Simulation summary

crystal; symmetry; theory; result
Ga2Ir2Si; Pbcn, no. 60; r²SCAN; E_f -0.57 eV atom⁻¹
TiHf2O6; P4_2/mnm, no. 136; r²SCAN; "elongation of the equilibrium crystal habit 1.48; ECS flatness 1; proportion of the equilibrium particle surface occupied by the dominant facet type 60 %; average surface energy of the equilibrium crystal shape 1.13 J/m^2; formation energy of a 5-nanometer particle -3.479 eV atom⁻¹; degree of sphericity of the equilibrium crystal habit 0.88"
HgZrScB3; P-3m1, no. 164; r²SCAN; magnetization M 0.00 μB/atom
NbThN3; Pnma, no. 62; HSE06; "computed smallest valence-to-conduction band separation at the same k-point 1.17 eV; computed SOC-corrected band gap 1.11 eV; density ρ 9.41 g/cm3; ΔE vs. competing phases 13 meV/atom"
Fe2CoPt; Fm-3m; r²SCAN; "density ρ 11.70 g/cm3; E_coh per atom 5.10 eV atom⁻¹; total density of states (TDOS) at EF 1.019 per eV per atom"
MoAs2Te2; P3m1, no. 156; HSE06; computed energy gap 0.87 eV
SnHg2Ag2NbZr14; P4_2/m, no. 84; r²SCAN+rVV10; magnetization M 0.00 μB/atom
BPS3; R-3, no. 148; r²SCAN+rVV10; E_f -0.40 eV atom⁻¹